First-principles data

Q: What does r²SCAN give for W2Mo3Si3 [Ibam, No. 72] (face: (1 1 0))?
A: The minimum surface energy among terminations of the (110) plane is 2.06 J/m² and the (110) work function for the energetically most favorable termination is 4.81 eV.